Simulation summary

1. hydroxylated m-HfO2(-111), OH_t = 2.3 nm⁻² and OH_br = 2.3 nm⁻² (t = terminal, br = bridging), reaction O-H* + O-Hf(NMe2)3* → (O)2Hf(NMe2)2* + HNMe2 (later ligand exchange; following O-H* + Hf(NMe2)4 → O-Hf(NMe2)3* + HNMe2; the grafted Hf is bonded to two O of the surface), surface supercell of 1.31 nm²: r²SCAN+rVV10 (remark: not checked against measurements) ΔE_rxn (separated products) 1.82 eV, ΔE_r at the best site identified, products at infinite separation 1.17 eV, E_rxn, adsorbed final state, no desorption 0.64 eV, energy of desorption of the gaseous product 1.18 eV
2. dissociation of adsorbed cyclo[CH(O)CHCHCHCH] into cyclo[CCH(O)CHCHCH]* and H* on Ru(10-15): rev-vdW-DF2 (remark: not checked against measurements) reaction energy relative to isolated adsorbed species, without coadsorbate interactions -0.15 eV
3. acac(ads) + H2O(ads) → Hacac(ads) + OH(ads) on Ir(211), Hacac: acetylacetone (enol), acac: acetylacetonate: rev-vdW-DF2 (remark: not checked against measurements) reaction energy relative to isolated adsorbed species, without coadsorbate interactions -0.14 eV
4. surface reaction CNCNC_ads → CNC_ads + CN_ads over Ni(111): r²SCAN+rVV10//rev-vdW-DF2 (remark: not checked against measurements) reaction energy relative to isolated adsorbed species, without coadsorbate interactions -0.28 eV
5. the reaction SiClN(CH3)2* → SiN(CH3)2* + Cl* on Ru/Si-terminated CsCl-type RuSi(110): RPBE//rev-vdW-DF2 (remark: not checked against measurements) reaction energy relative to isolated adsorbed species, without coadsorbate interactions 0.38 eV
6. TaBr2* + NH3* formation from Ta(NH3)Br2* on the (10-11) plane of ε-TaN with a terminating N layer: r²SCAN+rVV10//rev-vdW-DF2 (remark: this method puts whole depositions too far uphill) reaction energy relative to isolated adsorbed species, without coadsorbate interactions -0.39 eV
7. splitting of CCHCHCHCHC* into CHCHCHC* and CHC* on the Mo3Si(110) surface with silicon as the outermost layer: rev-vdW-DF2 (remark: not checked against measurements) reaction energy relative to isolated adsorbed species, without coadsorbate interactions 0.25 eV
8. W(110) at a terrace loading of 3.5 Br/nm², etch step *WBr3 + *Br → WBr4(g) (the W is an adatom, and takes Br from the terrace), cell area 1.13 nm²: r²SCAN+rVV10 (remark: not checked against measurements; the initial surface has a lower form) E(adsorbed product, lowest form found) − E(reactant state) 0.40 eV
9. a-Zr2Al2O7, reaction Zr-O + H2O → Zr-OH + H-O of one molecule with one Zr-O bond, at a typical 2.06 Å bond making Zr–O–Zr angles of 111° and 121°, target Zr bonded to 8 O, leaving O to 3 Zr: PBE0-D3(BJ) on r²SCAN+rVV10 geometries (remark: the same calculation in r2SCAN+rVV10 missed its lab check on reaction energies; a learned potential made the glass; other bonds change too; the search is unsure in glasses with a metal; the attacked bond doesn't fully break) overall reaction energy from the free gas molecule and guest-free glass to the product (negative if downhill) 1.60 eV
10. phosphorus-doped oxide (PSG) with 1 P per 8 Si (Si32P4O74 cell), reaction P-O + HCl → P-Cl + H-O of one molecule with one P-O bond, lowest among the bonds of this kind examined: r²SCAN on r²SCAN+rVV10 geometries (remark: the same calculation in r2SCAN+rVV10 missed its lab check on reaction energies; the glass is a bond-switching model) overall reaction energy from the free gas molecule and guest-free glass to the product (negative if downhill) 0.04 eV
11. non-crystalline RuO2 skin on Ru(0001) carrying 3.8 OH groups per nm² (native oxide of ruthenium, modelled), reaction MoCl5 → MoCl4* + Cl* at a full inhibitor layer of (dimethylamino)trimethylsilane (bound by SiMe3(NMe2) + H* → SiC3H9* + C2H7N; 2.5 per nm²), supercell area of 1.57 nm²: optB88-vdW//r²SCAN+rVV10 (remark: not checked against measurements; its electronic state is in doubt; one patch of a glass that a learned potential made) final-state energy with products adsorbed, relative to reactants at infinite separation -0.39 eV
12. SiBrI(ads) → SiI(ads) + Br(ads) on Si-terminated TaSi2(10-12): rev-vdW-DF2 (remark: not checked against measurements) reaction energy relative to isolated adsorbed species, without coadsorbate interactions -0.83 eV
13. SiHCl3* → SiCl3* + H* on Si-terminated TiSi(210) (b < c < a): RPBE//rev-vdW-DF2 (remark: not checked against measurements) reaction energy relative to isolated adsorbed species, without coadsorbate interactions -0.35 eV
14. cleavage of bromine from surface-bound SiBrN(CH3)2, with SiN(CH3)2 and Br both staying adsorbed, on tetragonal MoSi2(112) terminated by silicon: r²SCAN+rVV10//rev-vdW-DF2 (remark: not checked against measurements) reaction energy relative to isolated adsorbed species, without coadsorbate interactions 0.02 eV
15. CHCC(ads) → CCC(ads) + H(ads) on NiSi(111) with mixed Ni/Si termination: rev-vdW-DF2 (remark: not checked against measurements) reaction energy relative to isolated adsorbed species, without coadsorbate interactions 0.65 eV
16. dissociation of adsorbed SiBrCl3 into adsorbed SiCl3 and Br on Si/Ti-terminated C54 TiSi2(131) (a < b < c setting): optB88-vdW//rev-vdW-DF2 (remark: not checked against measurements) reaction energy relative to isolated adsorbed species, without coadsorbate interactions -2.49 eV